First-principles data

We ran HLE17 on ZrSi2C3 [Pmm2] (remark: doubtful) and found that its electron band mass is 0.45 mₑ. When CaMgSi [F-43m] is calculated with DFT-r2SCAN, the electron band mass is 0.37 mₑ.